With r2SCAN, we obtain for YTaB₄ in P6/mmm a c-axis resistivity scaling figure of merit (ρ0λ) of 27.74 10⁻¹⁶ Ω m². With PBEsol, we obtain for InGaTe2 in P4/mmm (at 6 GPa) a c-axis resistivity scaling figure of merit (ρ0λ) of 11.69 10⁻¹⁶ Ω m². Calculations on rutile-type iridium dioxide (under uniaxial strain of +3% in the [001] direction, other dimensions fixed) with r2SCAN yield a c-axis resistivity scaling figure of merit (ρ0λ) of 15.45 10⁻¹⁶ Ω m², a strain-induced change in total energy of 19.32 meV/atom and a uniaxial stress (tension positive) of 18.96 GPa. Calculations on TiHfC₂ in R-3m with r2SCAN yield a c-axis resistivity scaling figure of merit (ρ0λ) of 23.87 10⁻¹⁶ Ω m².